1. a-InGaZnO4 obtained at a quenching rate of 270 K ps⁻¹, O atom (bonded to 1 In, 1 Ga and 1 Zn at 1.80 to 2.07 Å), defect-free, quenched sample 7: HSE06 on r²SCAN geometries (remark: such values missed their lab check; a learned potential made the glass) nuclear quadrupole coupling constant C_Q of ¹⁷O 5.15 MHz
2. In-Ga-Zn oxide (amorphous, 3:1:2 metal atomic ratio), O atom (bonded to 1 In, 2 Ga and 2 Zn; to 1 In, 2 Ga and 1 Zn without the defect; 3.44 Å from the defect) at an O vacancy holding one H (charge -1; as H on metal; the missing O was bonded to 3 In and 1 Zn; nearest metals In at 1.7 Å, In at 2.1 Å, In at 2.5 Å, In at 2.7 Å and Zn at 3.7 Å): DFT (r2SCAN) (remark: such values missed their lab check; a learned potential made the glass; it may ionize in a larger cell; metals trap two of the electrons, and in HSE06 such forms are almost never as stable as charge +1) nuclear quadrupole coupling constant C_Q of ¹⁷O 3.22 MHz, EFG asymmetry parameter η 0.41
3. amorphous In-Ga-Zn oxide (In:Ga:Zn = 4:2:3), O atom (bonded to 3 In and 1 Zn; 3.93 Å from the defect) at interstitial H (charge -1; as a hydroxyl; nearest metals In at 2.6 Å, In at 2.7 Å, In at 3.0 Å, Zn at 3.0 Å and In at 3.2 Å): LAK on r²SCAN geometries (remark: such values missed their lab check; a learned potential made the glass; metals trap two of the electrons, and in HSE06 such forms are almost never as stable as charge +1; the sign means little, as η is near 1) nuclear quadrupole coupling constant C_Q of ¹⁷O -1.90 MHz
4. amorphous In-Ga-Zn oxide (In:Ga:Zn = 2:2:1), O atom (bonded to 2 Ga and 2 Zn at 1.89 to 2.17 Å), defect-free, quenched sample 6: DFT (r2SCAN) (remark: such values missed their lab check; a learned potential made the glass) nuclear quadrupole coupling constant C_Q of ¹⁷O 4.23 MHz, EFG asymmetry parameter η 0.89
5. amorphous In-Zn mixed oxide with a molar In-to-Zn ratio of 1:2, O atom (bonded to 1 In and 3 Zn; 2.77 Å from the defect) at an O vacancy holding one H (charge +1; as H on metal; the missing O was bonded to 2 In and 2 Zn; nearest metals Zn at 2.0 Å, Zn at 2.1 Å, In at 2.1 Å, In at 2.4 Å and Zn at 3.4 Å): DFT (r2SCAN) (remark: such values missed their lab check; a learned potential made the glass) nuclear quadrupole coupling constant C_Q of ¹⁷O -2.09 MHz, EFG asymmetry parameter η 0.62
6. amorphous In-Ga-Zn oxide (In:Ga:Zn = 1:3:2), O atom (bonded to 1 In, 1 Ga and 1 Zn; 2.63 Å from the defect) at an O vacancy holding one H (charge -1; as H on metal; the missing O was bonded to 1 In, 1 Ga and 2 Zn; nearest metals Zn at 1.4 Å, Ga at 1.6 Å, Zn at 2.3 Å, In at 2.4 Å and Ga at 3.4 Å): LAK on r²SCAN geometries (remark: such values missed their lab check; a learned potential made the glass; it may ionize in a larger cell; metals trap two of the electrons, and in HSE06 such forms are almost never as stable as charge +1) nuclear quadrupole coupling constant C_Q of ¹⁷O 5.28 MHz
7. amorphous In-Zn mixed oxide with a molar In-to-Zn ratio of 1:5, O atom (bonded to 3 Zn; 3.93 Å from the defect) at interstitial H (charge -1; as H on metal; nearest metals Zn at 1.7 Å, Zn at 1.7 Å, In at 2.7 Å, In at 3.0 Å and Zn at 3.0 Å): DFT (r2SCAN) (remark: such values missed their lab check; a learned potential made the glass; usually not the lowest form at this charge) nuclear quadrupole coupling constant C_Q of ¹⁷O 3.04 MHz, EFG asymmetry parameter η 0.34
8. In-Ga-Zn oxide (amorphous, 10:1:1 metal atomic ratio), O atom (bonded to 4 In; 3.42 Å from the defect) at an O vacancy holding two H (charge 0; as two H on metals; the missing O was bonded to 3 In and 1 Zn; nearest metals In at 2.1 Å, In at 2.2 Å, Zn at 2.3 Å, In at 3.1 Å and In at 3.2 Å): DFT (r2SCAN) (remark: such values missed their lab check; a learned potential made the glass) nuclear quadrupole coupling constant C_Q of ¹⁷O -2.13 MHz, EFG asymmetry parameter η 0.84
9. In-Ga-Zn oxide (amorphous, 3:1:1 metal atomic ratio), O atom (bonded to 2 In, 1 Ga and 1 Zn; to 2 In and 1 Zn without the defect; 1.64 Å from the defect) at an O vacancy holding one H (charge -1; as H on metal; the missing O was bonded to 2 In and 1 Zn; nearest metals Ga at 1.1 Å, Zn at 1.8 Å, Zn at 2.0 Å, In at 3.3 Å and Zn at 3.4 Å): DFT (r2SCAN) (remark: such values missed their lab check; a learned potential made the glass; it may ionize in a larger cell; metals trap two of the electrons, and in HSE06 such forms are almost never as stable as charge +1) nuclear quadrupole coupling constant C_Q of ¹⁷O -2.66 MHz, EFG asymmetry parameter η 0.46
10. amorphous In-Zn oxide (In:Zn = 5:1), O atom (bonded to 3 In; 2.78 Å from the defect) at an O vacancy holding one H (charge +1; as H on metal; the missing O was bonded to 4 In; nearest metals In at 2.0 Å, In at 2.2 Å, In at 2.8 Å, In at 3.0 Å and In at 3.6 Å): DFT (r2SCAN) (remark: such values missed their lab check; a learned potential made the glass; the sign means little, as η is near 1) nuclear quadrupole coupling constant C_Q of ¹⁷O 4.76 MHz, EFG asymmetry parameter η 0.99
11. amorphous Ga-Zn oxide (Ga:Zn = 1:2), O atom (of a hydroxyl; neighbours Ga at 1.85 Å (which has 4 O), Zn at 1.97 Å (4 O); H at 1.010 Å; 1.01 Å from the defect) at interstitial H (charge -1; as a hydroxyl; nearest metals Zn at 2.4 Å, Ga at 2.4 Å, Zn at 2.4 Å, Zn at 2.7 Å and Zn at 2.7 Å): LAK on r²SCAN geometries (remark: such values missed their lab check; a learned potential made the glass; metals trap two of the electrons, and in HSE06 such forms are almost never as stable as charge +1) nuclear quadrupole coupling constant C_Q of ¹⁷O 5.07 MHz, EFG asymmetry parameter η 0.80
12. In-Ga-Zn oxide (amorphous, 1:4:1 metal atomic ratio), O atom (bonded to 3 Ga at 1.83 to 1.99 Å), defect-free, quenched sample 1: DFT (r2SCAN) (remark: such values missed their lab check; a learned potential made the glass) nuclear quadrupole coupling constant C_Q of ¹⁷O 5.44 MHz, EFG asymmetry parameter η 0.30
13. amorphous In-Zn mixed oxide with a molar In-to-Zn ratio of 1:1, O atom (bonded to 3 In at 2.03 to 2.11 Å), defect-free, quenched sample 4: HSE06 on r²SCAN geometries (remark: such values missed their lab check; a learned potential made the glass) nuclear quadrupole coupling constant C_Q of ¹⁷O 5.29 MHz
14. amorphous Ga-Zn mixed oxide with a molar Ga-to-Zn ratio of 2:1, O atom (bonded to 1 Ga and 2 Zn; to 1 Ga and 3 Zn without the defect; 3.19 Å from the defect) at an O vacancy (charge +2; the missing O was bonded to 1 Ga and 2 Zn; nearest metals Ga at 1.9 Å, Zn at 2.9 Å, Ga at 2.9 Å, Zn at 3.0 Å and Zn at 3.1 Å): HSE06 on r²SCAN geometries (remark: such values missed their lab check; a learned potential made the glass) nuclear quadrupole coupling constant C_Q of ¹⁷O 4.79 MHz
15. In-Ga-Zn oxide (amorphous, 1:3:6 metal atomic ratio), O atom (bonded to 1 In and 3 Zn; 3.37 Å from the defect) at an O vacancy (charge 0; the missing O was bonded to 1 Ga and 3 Zn; nearest metals Ga at 1.6 Å, Zn at 1.6 Å, Zn at 1.9 Å, Zn at 2.5 Å and Zn at 3.3 Å): LAK on r²SCAN geometries (remark: such values missed their lab check; a learned potential made the glass) nuclear quadrupole coupling constant C_Q of ¹⁷O -2.70 MHz
16. In-Ga-Zn oxide (amorphous, 2:1:1 metal atomic ratio), O atom (bonded to 2 In and 1 Ga at 1.86 to 2.15 Å), defect-free, quenched sample 4: LAK on r²SCAN geometries (remark: such values missed their lab check; a learned potential made the glass) nuclear quadrupole coupling constant C_Q of ¹⁷O 4.80 MHz